First-principles data

With GGA-PBEsol, we obtain for GaAl2N3 [P3m1] an electron effective mass of 0.28 m_0.